formula & space group & theory & result & experimental value \\
\hline
Bi2Se3 & #164 & r2SCAN+rVV10 & calculated minimum direct energy gap 0.73 eV & Bi2Se3 (tetradymite, R-3m): band gap = 0.27 eV (298 K) \\
CsRb2Cl3 & #164 & r2SCAN meta-GGA & calculated minimum direct energy gap 5.80 eV & - \\
LiBa(CO3)F & #174 & HSE06 hybrid DFT & calculated minimum direct energy gap 6.82 eV & - \\
orthorhombic Cd2SnO4 & - & HSE06 hybrid DFT & calculated minimum direct energy gap 2.12 eV; theoretical density 7.64 g/cm3; energy relative to competing phases 21 meV/atom & - \\
AuSbTe & Pc & HSE06 hybrid DFT & calculated minimum direct energy gap 0.92 eV & - \\
Na2SrHgSb2 & #31 & HSE06 hybrid DFT & calculated minimum direct energy gap 0.55 eV & - \\
Cs2Ti2O5 & #215 & HSE06 hybrid DFT & calculated minimum direct energy gap 5.25 eV & - \\
AgPb2Br5 & C2/c & HSE06+D3 & calculated minimum direct energy gap 3.03 eV; theoretical density 6.77 g/cm3; energy relative to competing phases 4 meV/atom & - \\
ScSF & Pmmn & HSE06 hybrid DFT & calculated minimum direct energy gap 3.37 eV & - \\
IClO4 & #15 & r2SCAN+D4 & calculated minimum direct energy gap 2.83 eV & - \\
Li2PbSnF6 & #160 & HSE06 hybrid DFT & calculated minimum direct energy gap 4.67 eV & - \\
CsHg(CO3)F & P-6 & HSE06 hybrid DFT & calculated minimum direct energy gap 4.67 eV & - \\
Li3ReO5 & #4 & r2SCAN meta-GGA & calculated minimum direct energy gap 3.01 eV & - \\
NaAlSe2 & I-42d & HSE06 hybrid DFT & calculated minimum direct energy gap 3.68 eV & - \\
cristobalite-type BAsO4 & I-4 & HSE06 hybrid DFT & calculated minimum direct energy gap 7.28 eV & - \\
ThZrSe6 & #6 & HSE06+D3 & calculated minimum direct energy gap 1.47 eV; theoretical density 6.62 g/cm3; energy relative to competing phases 76 meV/atom & - \\